r2SCAN+rVV10 predicts that a surface O atom (bonded to 3 Hf, and to Hf of the adsorbate; 1.3 Å below the adsorbate-free surface's top heavy atom) beside the adsorbed product of the step O-Hf(NEt2)3* + H2O → O-Hf(NEt2)2(OH)* + HNEt2 (earlier: Hf(NEt2)4 binds at O-H and loses NEt2 as HNEt2) on hydroxylated monoclinic HfO2(-111), with 2.3 terminal OH and 2.3 bridging OH per nm² (coverage 0.76 per nm²) (remark: the product may have lower forms) has a shortest bond length O-Hf of 2.20 Å, a longest bond length O-Hf of 2.23 Å and a bond length O-Hf (to the adsorbate) of 2.20 Å.